Simulation summary

compound & space group & case & theory & result & experiment \\
\hline
GeSc2STe3 & R3m & +1% biaxial strain in the (0001) plane, other dimensions held & OFR2 & density of states within about 0.2 eV of the Fermi level 0.262 states/eV per atom & - \\
Hf2Ta3Pt & R-3m, no. 166 & - & DFT-PBEsol & density of states within about 0.2 eV of the Fermi level 0.695 states/eV per atom & - \\
MoAl & Cmmm & - & WC+SOC & density of states within about 0.2 eV of the Fermi level 0.581 states/eV per atom; mean Fermi velocity 6.489 10⁵ m/s & - \\
Hf3Sb & Pm-3n, no. 223 & with the lattice vectors of Ti3Sb & r²SCAN+D3(BJ) & density of states within about 0.2 eV of the Fermi level 0.924 states/eV per atom & - \\
CeAg2In Heusler compound & - & - & PBEsol+D3 & density of states within about 0.2 eV of the Fermi level 2.188 states/eV per atom; mean Fermi velocity 1.228 10⁵ m/s; spin polarisation near the Fermi level 72.07 %; largest spin moment on one atom 0.548 μB & ordered moment 0.95 μB (L21 Heusler, for Ce, 2 K, neutron diffraction) \\
SrTiPt2Ga & I-4m2 & -1% biaxial strain in the (001) plane & DFT-HSE06 & density of states within about 0.2 eV of the Fermi level 0.735 states/eV per atom; energy relative to the unstrained cell 1.618 meV/atom; mean in-plane stress, positive in tension -1.122 GPa & - \\
HfNbIn & I4mm & - & DFT-HSE06 & density of states within about 0.2 eV of the Fermi level 0.783 states/eV per atom; mean Fermi velocity 2.731 10⁵ m/s & - \\
Hf2MoSiC4 & P3m1, no. 156 & +2.25% strain along the [1-100] axis, no transverse cell relaxation & DFT-r2SCAN & density of states within about 0.2 eV of the Fermi level 0.286 states/eV per atom; energy relative to the unstrained cell 5.903 meV/atom; uniaxial stress, positive in tension 5.946 GPa & - \\
VCo3Al2 & P4/mmm, no. 123 & +2.4% strain along the [001] axis, no transverse cell relaxation & PBEsol+SOC & density of states within about 0.2 eV of the Fermi level 0.762 states/eV per atom; largest spin moment on one atom 0.679 μB; largest orbital moment on one atom, in size 0.020 μB & - \\
HfAuCu4 & F-43m, no. 216 & (001) in-plane biaxial strain of +2%, no out-of-plane cell relaxation & DFT-HSE06 & density of states within about 0.2 eV of the Fermi level 0.389 states/eV per atom; energy relative to the unstrained cell 11.41 meV/atom; mean in-plane stress, positive in tension 6.253 GPa & - \\
Ir5Ru & P4/mmm, no. 123 & - & DFT-HSE06 & density of states within about 0.2 eV of the Fermi level 0.702 states/eV per atom & - \\
InY2Ag & P4/mmm, no. 123 & - & DFT-PBEsol & density of states within about 0.2 eV of the Fermi level 0.795 states/eV per atom; mean Fermi velocity 3.200 10⁵ m/s; shear modulus (Hill average) 31.74 GPa; Young's modulus (Hill average) 82.72 GPa; elastic constant C11 96.27 GPa; elastic constant C12 49.92 GPa & - \\
In5P2Bi3 & I-4m2, no. 119 & - & DFT (LDA) & density of states within about 0.2 eV of the Fermi level 0.075 states/eV per atom & - \\
YAgGe & P63mc, no. 186 & - & DFT (LDA) & density of states within about 0.2 eV of the Fermi level 0.157 states/eV per atom & - \\
Ta2NbWRu2 & Cmmm, no. 65 & - & optPBE-vdW & density of states within about 0.2 eV of the Fermi level 0.779 states/eV per atom & - \\
V3C2N & Immm, no. 71 & - & rVV10 & density of states within about 0.2 eV of the Fermi level 0.638 states/eV per atom & - \\
Ta4CN & C2/m & - & DFT-r2SCAN & density of states within about 0.2 eV of the Fermi level 0.381 states/eV per atom & - \\
Ti2InGa & P4/mmm & - & rVV10 & density of states within about 0.2 eV of the Fermi level 0.780 states/eV per atom; mean Fermi velocity 3.163 10⁵ m/s & - \\
HfZrNbTe6 & P3m1, no. 156 & ε_biax = +1.6% in the (0001) plane & r²SCAN+SOC & density of states within about 0.2 eV of the Fermi level 0.425 states/eV per atom & - \\
Cr3Si-type Mo3Sn & - & - & WC & density of states within about 0.2 eV of the Fermi level 0.607 states/eV per atom & - \\
AgGeSeS2 & C2/m & -1.5% biaxial strain in the (001) plane & v2-sregTM & density of states within about 0.2 eV of the Fermi level 0.583 states/eV per atom & - \\
W3TiN4 & P3m1 & - & DFT-r2SCAN & density of states within about 0.2 eV of the Fermi level 0.462 states/eV per atom & - \\
Y2CoPtB & P4/mmm, no. 123 & ε_biax = +1.5% in the (110) plane & DFT-HSE06 & density of states within about 0.2 eV of the Fermi level 0.438 states/eV per atom; energy relative to the unstrained cell 5.797 meV/atom; mean in-plane stress, positive in tension 3.313 GPa & - \\
ScPt2Zn & P4/mmm, no. 123 & - & PBEsol+SOC & density of states within about 0.2 eV of the Fermi level 0.253 states/eV per atom; mean Fermi velocity 7.398 10⁵ m/s & - \\